{"compound": "silicon (Si)", "system": "sulfur–bismuth defect pair (S_Si–Bi_Si), overall spin moment 0 μB when the defect charge is +1, 1 μB when it is 0", "method": "r2SCAN", "remark": "it has rearranged away from the named sites; depends on the cell's size; such values missed their lab check", "reorganisation energy λ for q = +1, starting at the q = 0 equilibrium geometry [eV]": 0.03, "S (q = +1, from the q = 0 geometry)": 1.1, "ħΩ (charge +1, +1/0 configuration coordinate) [meV]": 30, "reorganisation energy λ for q = 0, starting at the q = +1 equilibrium geometry [eV]": 0.03, "S (q = 0, from the q = +1 geometry)": 0.99, "ħΩ (charge 0, +1/0 configuration coordinate) [meV]": 28}
{"compound": "rutile TiO2", "space_group": "P42/mnm", "system": "Mn on Ti's site, net spin 3 μB at charge 0 and 4 μB at charge -1", "method": "DD-r2SCAN", "remark": "depends on the cell's size; such values missed their lab check", "reorganisation energy λ for q = 0, starting at the q = -1 equilibrium geometry [eV]": 1.07, "S (q = 0, from the q = -1 geometry)": 32, "ħΩ (charge 0, 0/-1 configuration coordinate) [meV]": 28, "reorganisation energy λ for q = -1, starting at the q = 0 equilibrium geometry [eV]": 1.04, "S (q = -1, from the q = 0 geometry)": 31, "ħΩ (charge -1, 0/-1 configuration coordinate) [meV]": 28}
{"compound": "beta-gallium oxide", "space_group": "C2/m", "system": "vacancy–nitrogen defect pair (V_O–N_O), O sites: CN = 3 to Ga, d_avg = 1.91 Å, and CN = 4 to Ga, d_avg = 2.01 Å, M = 0 μB (q = +1), 1 μB (q = 0), metastable at q = +1", "method": "r2SCAN", "remark": "one charge is never the lowest (negative U); such values missed their lab check", "reorganisation energy λ for q = +1, starting at the q = 0 equilibrium geometry [eV]": 1.70}
{"compound": "gallium nitride (GaN)", "system": "hydrogen–oxygen defect pair (Hᵢ–O_N), spin state with total moment 1 μB for defect charge +1 and 0 μB for defect charge 0, metastable form of the defect at charge 0", "method": "HISS", "remark": "one charge is never the lowest (negative U); the pair isn't bound at some charges; such values missed their lab check", "reorganisation energy λ for q = +1, starting at the q = 0 equilibrium geometry [eV]": 1.09, "S (q = +1, from the q = 0 geometry)": 25, "ħΩ (charge +1, +1/0 configuration coordinate) [meV]": 40, "reorganisation energy λ for q = 0, starting at the q = +1 equilibrium geometry [eV]": 0.84, "S (q = 0, from the q = +1 geometry)": 22, "ħΩ (charge 0, +1/0 configuration coordinate) [meV]": 34}
{"compound": "monoclinic hafnium oxide", "system": "tantalum–tin defect pair (Ta_Hf–Sn_Hf), overall spin moment 1 μB when the defect charge is -2, 2 μB when it is -3", "method": "r2SCAN", "remark": "the pair isn't bound at some charges; one charge would lose its carrier to a band; such values missed their lab check", "reorganisation energy λ for q = -2, starting at the q = -3 equilibrium geometry [eV]": 0.72, "S (q = -2, from the q = -3 geometry)": 16, "ħΩ (charge -2, -2/-3 configuration coordinate) [meV]": 36, "ħΩ (charge -3, -2/-3 configuration coordinate) [meV]": 33}
{"compound": "zinc-blende SiGe", "system": "vacancy–antimony defect pair (V_Si–Sb_Si), ordered alloy, total magnetic moment 0 μB for q = +1 and 1 μB for q = 0", "method": "HSE06", "remark": "the same atoms are lower as another defect; the spin is unsure; such values missed their lab check", "reorganisation energy λ for q = +1, starting at the q = 0 equilibrium geometry [eV]": 0.11, "S (q = +1, from the q = 0 geometry)": 9.4, "ħΩ (charge +1, +1/0 configuration coordinate) [meV]": 12, "reorganisation energy λ for q = 0, starting at the q = +1 equilibrium geometry [eV]": 0.13, "S (q = 0, from the q = +1 geometry)": 10, "ħΩ (charge 0, +1/0 configuration coordinate) [meV]": 12}
{"compound": "low quartz (silica)", "system": "lithium–carbon defect pair (Liᵢ–C_O), overall spin moment 1 μB when the defect charge is 0, 0 μB when it is -1", "method": "HSE06", "remark": "such values missed their lab check", "reorganisation energy λ for q = 0, starting at the q = -1 equilibrium geometry [eV]": 1.20, "S (q = 0, from the q = -1 geometry)": 23, "ħΩ (charge 0, 0/-1 configuration coordinate) [meV]": 43, "reorganisation energy λ for q = -1, starting at the q = 0 equilibrium geometry [eV]": 1.23, "S (q = -1, from the q = 0 geometry)": 22, "ħΩ (charge -1, 0/-1 configuration coordinate) [meV]": 47}
{"compound": "aluminum nitride (AlN)", "system": "platinum at the aluminum position (Pt_Al), overall spin moment 1 μB when the defect charge is -2, 0 μB when it is -3", "method": "r2SCAN", "remark": "such values missed their lab check", "reorganisation energy λ for q = -2, starting at the q = -3 equilibrium geometry [eV]": 0.88, "S (q = -2, from the q = -3 geometry)": 48, "ħΩ (charge -2, -2/-3 configuration coordinate) [meV]": 15, "reorganisation energy λ for q = -3, starting at the q = -2 equilibrium geometry [eV]": 0.92, "S (q = -3, from the q = -2 geometry)": 42, "ħΩ (charge -3, -2/-3 configuration coordinate) [meV]": 18}
{"compound": "4H-SiC", "space_group": "P63mc", "system": "Ga on Si's site next to vanadium (V, which isn't a vacancy) on Si's site, on the hexagonal site of Si and the quasi-cubic site of Si, net spin 0 μB at charge 0 and 1 μB at charge -1", "method": "r2SCAN", "remark": "such values missed their lab check", "reorganisation energy λ for q = 0, starting at the q = -1 equilibrium geometry [eV]": 0.31, "S (q = 0, from the q = -1 geometry)": 3.8, "ħΩ (charge 0, 0/-1 configuration coordinate) [meV]": 74, "reorganisation energy λ for q = -1, starting at the q = 0 equilibrium geometry [eV]": 0.32, "S (q = -1, from the q = 0 geometry)": 3.9, "ħΩ (charge -1, 0/-1 configuration coordinate) [meV]": 73}
{"compound": "alpha-alumina", "space_group": "R-3c", "system": "vacancy–nitrogen defect pair (V_O–N_O), overall spin moment 0 μB when the defect charge is +1, 1 μB when it is 0", "method": "r2SCAN", "remark": "such values missed their lab check", "reorganisation energy λ for q = +1, starting at the q = 0 equilibrium geometry [eV]": 1.47, "S (q = +1, from the q = 0 geometry)": 24, "ħΩ (charge +1, +1/0 configuration coordinate) [meV]": 52, "reorganisation energy λ for q = 0, starting at the q = +1 equilibrium geometry [eV]": 1.50, "S (q = 0, from the q = +1 geometry)": 25, "ħΩ (charge 0, +1/0 configuration coordinate) [meV]": 52}
{"compound": "cadmium telluride (CdTe)", "system": "tantalum at the cadmium position (Ta_Cd), overall spin moment 1 μB when the defect charge is +2, 2 μB when it is +1", "method": "HSE06", "remark": "such values missed their lab check", "reorganisation energy λ for q = +2, starting at the q = +1 equilibrium geometry [eV]": 0.24, "S (q = +2, from the q = +1 geometry)": 17, "ħΩ (charge +2, +2/+1 configuration coordinate) [meV]": 13, "reorganisation energy λ for q = +1, starting at the q = +2 equilibrium geometry [eV]": 0.26, "S (q = +1, from the q = +2 geometry)": 17, "ħΩ (charge +1, +2/+1 configuration coordinate) [meV]": 14}
{"compound": "magnesium oxide (MgO)", "system": "germanium at the magnesium position (Ge_Mg), overall spin moment 0 μB when the defect charge is +2, 1 μB when it is +1", "method": "DD-r2SCAN", "remark": "one charge is never the lowest (negative U); such values missed their lab check", "reorganisation energy λ for q = +2, starting at the q = +1 equilibrium geometry [eV]": 2.44, "S (q = +2, from the q = +1 geometry)": 34, "ħΩ (charge +2, +2/+1 configuration coordinate) [meV]": 68, "ħΩ (charge +1, +2/+1 configuration coordinate) [meV]": 57, "full width at half maximum of the emission band at 0 K for hole capture at charge +1 [eV]": 0.86}
{"compound": "cubic yttrium oxide", "space_group": "Ia-3", "system": "antimony at the yttrium position (Sb_Y), on Y bonded to 6 O at 2.28 Å on average, magnetization 0 μB per cell at charge -2 and 1 μB per cell at charge -3", "method": "DD-r2SCAN", "remark": "a lower electronic state was found; it has rearranged away from the named sites; one charge is never the lowest (negative U); from an extrapolated curve; such values missed their lab check", "reorganisation energy λ for q = -3, starting at the q = -2 equilibrium geometry [eV]": 2.01}
{"compound": "gallium arsenide (GaAs)", "system": "hydrogen–vacancy defect pair (Hᵢ–V_As), overall spin moment 1 μB when the defect charge is +1, 0 μB when it is 0", "method": "r2SCAN", "remark": "one charge is never the lowest (negative U); such values missed their lab check", "reorganisation energy λ for q = 0, starting at the q = +1 equilibrium geometry [eV]": 0.70}
{"compound": "IGZO (InGaZnO₄)", "space_group": "P2/m", "system": "oxygen–oxygen defect pair (Oᵢ–Oᵢ), cation-ordered cell, M = 0 μB at charge 0, M = 1 μB at charge -1, metastable structure in charge state 0", "method": "HISS", "remark": "a lower electronic state was found; it has rearranged away from the named sites; one charge is never the lowest (negative U); the pair isn't bound at some charges; such values missed their lab check", "reorganisation energy λ for q = 0, starting at the q = -1 equilibrium geometry [eV]": 3.44}
{"compound": "h-boron nitride", "system": "boron vacancy (V_B), spin state with total moment 1 μB for defect charge -2 and 0 μB for defect charge -3, metastable form of the defect at charge -2", "method": "r2SCAN", "remark": "an unsure charge correction; such values missed their lab check", "reorganisation energy λ for q = -2, starting at the q = -3 equilibrium geometry [eV]": 1.20, "reorganisation energy λ for q = -3, starting at the q = -2 equilibrium geometry [eV]": 0.52}
{"compound": "HZO (HfZrO₄)", "space_group": "Pc", "system": "carbon at the oxygen position (C_O), on the O sublattice with 1 Hf and 2 Zr neighbours, average bond length 2.11 Å, total magnetization 0 μB for q = 0 and 1 μB for q = -1, in a metastable structure at q = -1", "method": "HSE06", "remark": "one charge is never the lowest (negative U); a lower electronic state was found; from an extrapolated curve; such values missed their lab check", "reorganisation energy λ for q = -1, starting at the q = 0 equilibrium geometry [eV]": 3.01}
{"compound": "cubic diamond (carbon)", "system": "substitutional tungsten dopant (W_C), overall spin moment 1 μB when the defect charge is +1, 2 μB when it is 0", "method": "HSE06", "remark": "such values missed their lab check", "reorganisation energy λ for q = +1, starting at the q = 0 equilibrium geometry [eV]": 0.07, "S (q = +1, from the q = 0 geometry)": 1.0, "ħΩ (charge +1, +1/0 configuration coordinate) [meV]": 69, "reorganisation energy λ for q = 0, starting at the q = +1 equilibrium geometry [eV]": 0.08, "S (q = 0, from the q = +1 geometry)": 1.1, "ħΩ (charge 0, +1/0 configuration coordinate) [meV]": 78}
{"compound": "β-silicon nitride", "system": "oxygen–hafnium defect pair (Oᵢ–Hf_Si), spin state with total moment 1 μB for defect charge -1 and 0 μB for defect charge -2, metastable form of the defect at charge -2", "method": "HSE06", "remark": "one charge is never the lowest (negative U); such values missed their lab check", "reorganisation energy λ for q = -1, starting at the q = -2 equilibrium geometry [eV]": 1.19, "S (q = -1, from the q = -2 geometry)": 31, "ħΩ (charge -1, -1/-2 configuration coordinate) [meV]": 34, "reorganisation energy λ for q = -2, starting at the q = -1 equilibrium geometry [eV]": 1.55, "S (q = -2, from the q = -1 geometry)": 41, "ħΩ (charge -2, -1/-2 configuration coordinate) [meV]": 34}
{"compound": "disilicon dinitride oxide (Si₂N₂O)", "space_group": "Cmc2₁", "system": "scandium at the silicon position (Sc_Si), overall spin moment 1 μB when the defect charge is 0, 0 μB when it is -1", "method": "HISS", "remark": "such values missed their lab check", "reorganisation energy λ for q = 0, starting at the q = -1 equilibrium geometry [eV]": 1.10, "S (q = 0, from the q = -1 geometry)": 23, "ħΩ (charge 0, 0/-1 configuration coordinate) [meV]": 41, "reorganisation energy λ for q = -1, starting at the q = 0 equilibrium geometry [eV]": 1.31, "S (q = -1, from the q = 0 geometry)": 23, "ħΩ (charge -1, 0/-1 configuration coordinate) [meV]": 49}